Calculated properties

According to DFT (r2SCAN), Cu substituting for Al at the Σ3 (112)[1$\bar{1}$0] symmetric tilt grain boundary in RuAl with the CsCl structure (Al-site substitution, d = 1.4 Å from the GB plane, GB area per solute 0.87 nm²) (remark: not checked against measurements; a lower, rearranged form isn't counted; the host has moments that may be an artifact) has a bulk-to-segregation-site energy difference for the solute, substitutional in bulk RuAl as reference (negative = exothermic segregation) of -0.35 eV.